DFT results

When tetragonal BaO2 (start: r²SCAN, carriers: holes) is calculated with G0W0@r2SCAN, with spin-orbit coupling where it matters, at 300 K, the m*_DOS (holes, G0W0) is 3.87 mₑ. We ran G0W0@r2SCAN, with spin-orbit coupling where it matters, at 300 K on CuAu-type In0.5Ga0.5P (start: r²SCAN, carriers: holes) and found that its m*_DOS (holes, G0W0) is 0.51 mₑ. When orthorhombic Dy2TeS2 (Immm) (start: r²SCAN, carriers: holes) is calculated with G0W0@r2SCAN, with spin-orbit coupling where it matters, at 300 K (remark: without spin-orbit coupling), the m*_DOS (holes, G0W0) is 0.85 mₑ.